ωB97X-D3(BJ) gives the initial complex formed between In(CH3O)2F and CH3OH in the gas phase before protolytic cleavage to In(CH3O)3 and HF (multiplicity = 1) an In–F distance (bond broken in the reaction) of 1.99 Å, a Mayer bond index of the In-F bond that the reaction cleaves of 0.74, a H–O distance (bond broken in the reaction) of 0.97 Å, a Mayer bond index of the H-O bond that the reaction cleaves of 0.92, a r(In–O) for the bond made in the reaction of 2.27 Å and a Mayer bond order of the In–O bond formed in the reaction of 0.33.